Formula & Space group & System & Method & Remark & Result \\
\hline
one In atom on free-standing monolayer 1H-MoS2 with a 21.8° tilt boundary of pentagons and heptagons, with Mo-Mo bonds & - & - & RPBE on r2SCAN+rVV10 geometries & the same calculation in r2SCAN+rVV10 missed its lab check & maximum binding energy over all sites, relative to the free atom (positive = bound) 2.00 eV; transition-state energy for penetration relative to the free atom 1.60 eV; energy at the most stable site relative to an adatom on the pristine sheet -1.33 eV; saddle-point energy for permeation through the sheet, relative to an adatom on the pristine sheet 2.27 eV \\
one Mn atom on freestanding graphene containing a 55-77 Stone-Wales defect & - & - & RPBE on r2SCAN+rVV10 geometries & the same calculation in r2SCAN+rVV10 missed its lab check & maximum binding energy over all sites, relative to the free atom (positive = bound) 0.44 eV; transition-state energy for penetration relative to the free atom 2.66 eV; energy at the most stable site relative to an adatom on the pristine sheet -0.68 eV; saddle-point energy for permeation through the sheet, relative to an adatom on the pristine sheet 2.43 eV \\
one chromium atom on an unsupported, defect-free monolayer of 1T-TiS2 & - & - & RPBE on r2SCAN+rVV10 geometries & the same calculation in r2SCAN+rVV10 missed its lab check & maximum binding energy over all sites, relative to the free atom (positive = bound) 2.90 eV; transition-state energy for penetration relative to the free atom -1.05 eV \\
cubic iridium & Fm-3m & defect pair of aluminum and off-center oxygen, each replacing one iridium atom,, 108-site supercell, pair separation 4.57 Å, lattice-site separation 3.85 Å, no common host neighbors, O coordinated by 3 Ir & PBEsol on rescaled r2SCAN geometries & the same calculation in r2SCAN missed its lab check on indium's pairs in Cu and Ag; may include binding to the vacancy beside O & binding energy Eb (positive values indicate an attractive interaction) -0.153 eV \\
free-standing h-BN monolayer with one B vacancy, the 3 atoms bordering it swapped for O, plus one Ga adatom & - & - & rev-vdW-DF2 on r2SCAN+rVV10 geometries & the same calculation in r2SCAN+rVV10 missed its lab check & maximum binding energy over all sites, relative to the free atom (positive = bound) 0.43 eV; transition-state energy for penetration relative to the free atom 2.88 eV; energy at the most stable site relative to an adatom on the pristine sheet -0.12 eV; saddle-point energy for permeation through the sheet, relative to an adatom on the pristine sheet 3.18 eV \\
isolated Nb atom on substrate-free 1H-NbS2 single layer with a through-thickness S divacancy, one S atom missing from each face at the same lateral site & - & - & r2SCAN+rVV10 on rev-vdW-DF2 geometries & this method missed its lab check; noisy, as this method makes the sheet falsely magnetic; a lower state that displaces an atom of the sheet isn't counted & maximum binding energy over all sites, relative to the free atom (positive = bound) 6.47 eV; energy at the most stable site relative to an adatom on the pristine sheet -0.11 eV \\
one Co atom on free-standing pristine monolayer 1T-TiS2 & - & - & RPBE on r2SCAN+rVV10 geometries & the same calculation in r2SCAN+rVV10 missed its lab check & maximum binding energy over all sites, relative to the free atom (positive = bound) 3.72 eV; transition-state energy for penetration relative to the free atom -1.88 eV \\
K adatom on free-standing DV-graphene with 4 rim C atoms exchanged for N & - & - & HSE06+rVV10 on r2SCAN+rVV10 geometries & the same calculation in r2SCAN+rVV10 missed its lab check & maximum binding energy over all sites, relative to the free atom (positive = bound) 3.33 eV; transition-state energy for penetration relative to the free atom 1.05 eV; energy at the most stable site relative to an adatom on the pristine sheet -1.99 eV; saddle-point energy for permeation through the sheet, relative to an adatom on the pristine sheet 2.39 eV \\
Mo & Im-3m & H-N pair (interstitial H and interstitial N), 108-site supercell & RPBE on rescaled r2SCAN geometries & not checked against measurements; the interaction reaches far, so further shells and periodic images may matter & Eb of the most stable configuration found (Eb > 0 for attraction) 0.091 eV \\
one Mo atom on free-standing graphene with a divacancy whose 4 rim atoms are replaced by O & - & - & rev-vdW-DF2 on r2SCAN+rVV10 geometries & the same calculation in r2SCAN+rVV10 missed its lab check; a lower state that displaces an atom of the sheet isn't counted & maximum binding energy over all sites, relative to the free atom (positive = bound) 2.29 eV; energy at the most stable site relative to an adatom on the pristine sheet -1.93 eV \\
single Ag atom on defective monolayer h-BN (free-standing, 4-atom vacancy: one B and its three first neighbours) & - & - & r2SCAN+rVV10 & this method missed its lab check & maximum binding energy over all sites, relative to the free atom (positive = bound) 1.01 eV; transition-state energy for penetration relative to the free atom -0.94 eV; lowest-energy-site energy with respect to bulk silver 2.16 eV; energy at the through-sheet saddle point with respect to bulk silver 2.22 eV; energy at the most stable site relative to an adatom on the pristine sheet -0.71 eV; saddle-point energy for permeation through the sheet, relative to an adatom on the pristine sheet -0.65 eV \\
Au on free-standing 1L h-BN with a V_B under +6% biaxial strain (tensile) & - & - & rev-vdW-DF2 on r2SCAN+rVV10 geometries & the same calculation in r2SCAN+rVV10 missed its lab check & maximum binding energy over all sites, relative to the free atom (positive = bound) 4.52 eV; transition-state energy for penetration relative to the free atom -4.17 eV; energy at the most stable site relative to an adatom on the pristine sheet -4.04 eV; saddle-point energy for permeation through the sheet, relative to an adatom on the pristine sheet -3.70 eV \\
cubic copper & Fm-3m & Mg_Cu + C_i defect complex, supercell size: 108 sites & r2SCAN & not checked against measurements & Eb of the most stable configuration found (Eb > 0 for attraction) 0.139 eV \\
Ir adatom on free-standing DV-graphene with 4 rim C atoms exchanged for O & - & - & RPBE on r2SCAN+rVV10 geometries & the same calculation in r2SCAN+rVV10 missed its lab check; a lower state that displaces an atom of the sheet isn't counted & maximum binding energy over all sites, relative to the free atom (positive = bound) 1.95 eV; energy at the most stable site relative to an adatom on the pristine sheet -1.30 eV \\
one W atom on a suspended graphene membrane with two adjacent carbon atoms missing & - & - & rev-vdW-DF2 on r2SCAN+rVV10 geometries & the same calculation in r2SCAN+rVV10 missed its lab check & maximum binding energy over all sites, relative to the free atom (positive = bound) 8.56 eV; transition-state energy for penetration relative to the free atom -6.77 eV; energy at the most stable site relative to an adatom on the pristine sheet -7.89 eV; saddle-point energy for permeation through the sheet, relative to an adatom on the pristine sheet -6.10 eV \\
one Ag atom on free-standing pristine monolayer GaSe & - & - & RPBE on r2SCAN+rVV10 geometries & the same calculation in r2SCAN+rVV10 missed its lab check & maximum binding energy over all sites, relative to the free atom (positive = bound) 0.05 eV; transition-state energy for penetration relative to the free atom 1.62 eV \\